Computed values

orthorhombic LuTe6Y (space group No. 38) was studied in r2SCAN+rVV10, where its atomic volume equals 29.5 A^3/atom. Within PBEsol's bands and phonons, by Fröhlich's formula, tetragonal beryllium imide (space group No. 129) is found to have a Fröhlich α (greater of the electron and hole values) of 1.3.